Calculated properties

formula; symmetry; functional; result
WAcN3; R3c; r²SCAN + SOC; "valence spin splitting 0.00 meV; conduction spin splitting 310 meV"
Y2(SeO3)3; P-1; r²SCAN + SOC; "valence spin splitting 0.00 meV; valence spin splitting coefficient α 0.00 eV Å; conduction spin splitting 0.00 meV; conduction spin splitting coefficient α 0.00 eV Å"
NiNa2SeS; Cmc21; r²SCAN + SOC; "valence spin splitting 13 meV; valence spin splitting coefficient α 0.13 eV Å; conduction spin splitting 24 meV"
CrVO4-type InPO4; -; r²SCAN + SOC; "valence spin splitting 0.00 meV; valence spin splitting coefficient α 0.00 eV Å; conduction spin splitting 0.00 meV; conduction spin splitting coefficient α 0.00 eV Å"